Calculated properties

CF adsorbed at the bare (-111) face of monoclinic ZrO2 (molecular adsorption, coverage 0.75 nm⁻²) was studied in r²SCAN+rVV10 (remark: at best metastable, as a reacted form is lower in r2SCAN+rVV10; a bond of the surface opens), where its closest bonding distance of adsorbate C to surface Zr equals 2.27 Å, its closest bonding distance of adsorbate C to surface O equals 1.37 Å and its largest change in C-F bond length on adsorption equals 0.077 Å.